Calculated properties

corundum (aluminum(III) oxide), Mg-Y pair (Mg_Al–Y_Al), charge +1, spin 1, about C1 symmetry, nucleus: Y with 8 O at 2.07 to 3.04 Å, part of the defect, 3.11 Å from the atom with the most spin
functional: r2SCAN on HSE06 geometries
remark: the isotropic part lacks core polarization
isotropic HFCC of ⁸⁹Y: -8.62 MHz
axial component b of the ⁸⁹Y hyperfine tensor (where A∥ = a + 2b): -2.62 MHz